Simulation summary

Formula & Space group & Case & observed & Method & Remark & Result \\
\hline
PdRuTi₄ & P4/mmm & (101)-oriented surface, thickness t = 11.7 Å & - & WC & - & work function 2.9 eV \\
NiAs-type AlP & - & As_Al defect, 1 of 18 replaced & - & WC & doubtful: it includes the strain energy of another functional's geometry & energy of substitution 1.5 eV \\
AgS₂Y & P2/m & - & - & HISS & - & computed Eg 3.5 eV \\
KLaO2 & P63/mmc & Sr substituting for K, 1 in 8 & - & DFT-PBEsol & - & energy of substitution 0.2 eV \\
CuIn₂MnS₄ & I4̄2m & Zn_In defect, 1 of 8 replaced & - & vdW-DF2 & doubtful: the cells may differ in a second way, such as a distortion that only some of them made, so their differences needn't come from the stated change & density of electronic states g(E) within roughly 0.4 eV on either side of the Fermi level 0.269 states/eV per atom; near-EF spin polarization -48.00 %; M_tot per cell 18.64 Bohr magnetons \\
Cu2CdGeSSe3 & Cm & - & - & hybrid DFT (HSE06) & - & minimum nearest-neighbour distance 2.261 Å \\
GaNbZr & P4/nmm & neutral Ga_Zr defect, 24-atom supercell, referenced to the pure elements & - & DFT (r2SCAN) & - & energy of formation 2.0 eV \\
HfN₄TiZr₂ & P6̄m2 & (112̄0)-oriented surface, thickness t = 7.7 Å & - & hybrid DFT (HSE06) & doubtful: it includes the strain energy of another functional's geometry & specific surface energy 2.5 J/m2 \\
Al₃CoNi₃ & Imm2 & (100)-oriented surface, thickness t = 6.6 Å & - & DFT (r2SCAN) & - & near-EF spin polarization -33.02 %; largest atomic spin magnetic moment 1.886 Bohr magnetons \\
GaInNSb & Pmn2₁ & (100)-oriented surface, thickness t = 7.6 Å & - & HISS & - & computed minimum direct band gap 1.822 eV \\
AlHf₄P & I422 & Ti_Hf defect, 1 of 16 replaced & - & HSEsol & - & density of electronic states g(E) within roughly 0.4 eV on either side of the Fermi level 0.321 states/eV per atom \\
BiInMg & F4̄3m & neutral In_Mg defect, 24-atom supercell & - & DFT (r2SCAN) & - & computed energy gap between occupied and unoccupied states 0.000 eV \\
tetragonal perovskite HfO₃Sr & - & Ti_Hf defect, 1 of 6 replaced & undoped HfO3Sr (cubic perovskite, Pm-3m): band gap 6.1 eV & CAM-B3LYP & - & computed largest energy gap near the Fermi level 7.684 eV; computed energy gap between occupied and unoccupied states 7.684 eV \\
InLi₂Mg & Fm3̄m & (110)-oriented surface, thickness t = 9.4 Å & - & PET-OMAD-S (machine-learned potential) & - & specific surface energy 0.7 J/m2 \\
EuPt₂ & Fd3̄m & Ir_Pt defect, 1 of 16 replaced & - & hybrid DFT (HSE06) & doubtful & density of electronic states g(E) within roughly 0.4 eV on either side of the Fermi level 0.473 states/eV per atom \\
HfNb2Si2 & P4/mbm & - & - & HISS+SOC & - & density of electronic states g(E) within roughly 0.2 eV on either side of the Fermi level 0.156 states/eV per atom \\